Na2TlYO4 (No. 10) was studied in r2SCAN meta-GGA, where its ρ_calc equals 6.15 g/cm^3, its energy relative to the most stable decomposition products equals 24 meV per atom and its atomization energy per atom equals 4.57 eV/atom.

Na2ThSb2 (No. 164) was studied in r2SCAN meta-GGA, where its clamped-ion dielectric permittivity ε(∞) equals 10.24, its frequency of the softest optical mode at the Brillouin-zone center equals 91 cm^-1, its highest zone-centre vibrational frequency including the LO shift equals 184 cm^-1 and its average frequency of the IR-active modes equals 103 cm^-1.